compound	space group	method	maximum on-site magnetic moment [μ_B]	saturation magnetisation μ_0M_s [T]	energy change from FM to the most stable non-FM ordering [meV per magnetic atom]
CuIn2GeO6	C2/m, No. 12	r2SCAN	0.66	0.00	-8